Calculated properties

r²SCAN+rVV10 run on P42/nmc-phase Hf0.5Zr0.5O2 whose cation sites are 12.5% Er and whose O sites are 3.12% vacant, the vacancies compensating the dopant, relaxed lattice parameters and positions (zero stress), one Hf14Zr14Er4O62 SQS, no configurational averaging (remark: not checked against measurements) finished: shortest edge of the pseudocubic cell = 5.106 Å, middle edge of the pseudocubic cell = 5.123 Å, longest edge of the pseudocubic cell = 5.130 Å